Calculated properties

hexagonal tungsten carbide (10-10)/tetragonal Cu2ZnSiTe4(001)
functional: r2SCAN+rVV10
remark: this method failed a lab check: work of separation
work of separation: 1.10 J/m²

ScGa on 6H-SiC(0001)
functional: DFT-r2SCAN
interface energy: 1.38 J/m²